Computed values

Compound, Case, Method, Remark, Bond length C-H [Å], Bond length C-Al [Å], Height above the adsorbate-free surface's top heavy atom [Å]
amorphous SiO₂ with 4.1 F atoms/nm², "C atom (in CH3AlCl; bonded to 3 H and Al) of reacted AlMe2Cl (split into CH3AlCl (on O) and CH3 (on Si)), areal coverage of 0.69 per square nanometer", r2SCAN+rVV10, "one small patch, and a learned potential made the glass; the surface is metastable, as it has a lower form; other products may be lower", 1.09, 1.93, 0.8